amorphous Ga2O3 (a-Ga2O3), Ga atom (bonded to 4 O; to 5 O without the defect; 2.29 Å from the defect) at an O vacancy (charge 0; the missing O was bonded to 3 Ga; nearest metals Ga at 1.4 Å, Ga at 1.6 Å, Ga at 2.3 Å, Ga at 3.1 Å and Ga at 3.6 Å) by LAK on r²SCAN geometries (remark: such values missed their lab check; a learned potential made the glass) -> ⁷¹Ga quadrupole coupling C_Q (eQV_zz/h) 19.2 MHz
amorphous oxide with a metal composition of In:Ga:Zn = 1:4:1, Ga atom (bonded to 4 O; 3.98 Å from the defect) at interstitial H (charge -1; as H on metal; nearest metals Zn at 1.6 Å, Ga at 1.8 Å, Ga at 2.4 Å, Ga at 2.8 Å and Ga at 2.9 Å) by LAK on r²SCAN geometries (remark: such values missed their lab check; a learned potential made the glass; usually not the lowest form at this charge; includes a lasting rearrangement of the glass) -> ⁷¹Ga quadrupole coupling C_Q (eQV_zz/h) -6.9 MHz